| formula | space group | functional | formation energy [eV per atom] |
|---|---|---|---|
| BeTe | P-3m1 | r2SCAN+rVV10 | -0.35 |